Calculated properties

a mean-field microkinetic model on rev-vdW-DF2 (worse than guessing on published processes) gives CoSi2 ALD (thermal, substrate: Si-terminated CoSi2(111), pulse 1: Co(N,N'-dimethylacetamidinate)2, pulse 2: Si2Cl6, pulse 3: H2) (doses: 10 Pa for 2 s then 100 Pa for 10 s then 100 Pa for 10 s, with 5 s purges, Me-amd: N,N'-dimethylacetamidinate) (remark: this model missed its lab check; growth from the precursor alone may be false; the precursor already loosens a ligand as it lands; the model has no sink for the precursor's carbon, so any that stays limits growth; no growth of CoSi2, with solid C favoured; that may be false, as this functional puts deposition too far uphill; not yet steady) a net Co growth per cycle at 200 °C of 0.013 atoms/nm² and a net Si growth per cycle at 200 °C of 0.00 atoms/nm².